{"compound": "amorphous SiO2 with 4.1 OH per nm²", "system": "MoCl5 adsorbed on a full inhibitor layer of 1,3-diisopropylimidazol-2-ylidene (bound by IiPr + H* → C9H17N2*; 0.7 per nm²), 1.45 nm² cell, gas at 10 Pa", "method": "transition-state theory on optB88-vdW//r2SCAN+rVV10", "remark": "not checked against measurements; one patch of a glass that a learned potential made; the slab has a lower form; with estimated vibrations", "log10 of the equilibrium fractional coverage by the intact molecule at 400 °C, ignoring reactions": 0.0}